Calculated properties

When a Pbcn ZrO<sub>2</sub> (001) slab in vacuum (6 cation layers) (indexed on a 5.0 × 5.6 × 5.2 Å cell, bare) is calculated with r2SCAN+rVV10 (remark: this method missed its lab check; the Pbcn crystal isn't quite a minimum; the film left that phase as it relaxed, and what it became depends on the search), the cation interlayer relaxation Δd_1,2 vs. bulk (counted from the surface inward, top and bottom averaged) is -13.1 %, the cation interlayer relaxation Δd_2,3 vs. bulk (counted from the surface inward, top and bottom averaged) is 7.4 % and the cation interlayer relaxation Δd_3,4 vs. bulk (counted from the surface inward, top and bottom averaged) is -11.4 %.
When a free-standing (001) slab of tetragonal (P42/nmc) HfO<sub>2</sub> with 6 cation layers (indexed on a 3.6 × 3.6 × 5.2 Å cell, with 1 HF taken up on each face per 25 Å² cell) is calculated with r2SCAN+rVV10 (remark: not checked against measurements; the film left that phase as it relaxed, and what it became depends on the search; sensitive to the arrangement of H), the cation interlayer relaxation Δd_1,2 vs. bulk (counted from the higher-E<sub>vac</sub> surface) is 3.1 %, the cation interlayer relaxation Δd_2,3 vs. bulk (counted from the higher-E<sub>vac</sub> surface) is 3.0 %, the cation interlayer relaxation Δd_3,4 vs. bulk (counted from the higher-E<sub>vac</sub> surface) is 3.0 %, the cation interlayer relaxation Δd_4,5 vs. bulk (counted from the higher-E<sub>vac</sub> surface) is 3.0 % and the cation interlayer relaxation Δd_5,6 vs. bulk (counted from the higher-E<sub>vac</sub> surface) is 2.6 %.
We ran r2SCAN+rVV10 on a vacuum-separated Hf<sub>0.5</sub>Zr<sub>0.5</sub>O<sub>2</sub> (011) slab containing 8 cation planes and constructed from the non-centrosymmetric orthorhombic structure (space group Pca2_1) (polar axis c, Hf and Zr in alternate planes, in-plane lattice relaxed, with areas as cut, with 1 × (OH⁻ added on the positive face and H⁺ added on the negative face) per 37 Å² cell) (remark: not checked against measurements) and found that its relaxation of the metal-layer spacing d_1,2 compared with the bulk crystal (first layer on the positive side of the polarization) is -21.4 %, its relaxation of the metal-layer spacing d_2,3 compared with the bulk crystal (first layer on the positive side of the polarization) is 10.7 %, its relaxation of the metal-layer spacing d_3,4 compared with the bulk crystal (first layer on the positive side of the polarization) is -1.8 %, its relaxation of the metal-layer spacing d_4,5 compared with the bulk crystal (first layer on the positive side of the polarization) is 2.9 %, its relaxation of the metal-layer spacing d_5,6 compared with the bulk crystal (first layer on the positive side of the polarization) is -1.1 % and its relaxation of the metal-layer spacing d_6,7 compared with the bulk crystal (first layer on the positive side of the polarization) is 4.9 %.